DFT results

Formula	System	Functional	Remark	Bond dissociation energy at 0 K [eV]
gas-phase dissociation HfCl3(acac) → HfCl2(acac) + Cl	acac: acetylacetonato	B2GP-PLYP-D3(BJ)//ωB97X-D3(BJ)	not checked against measurements	4.41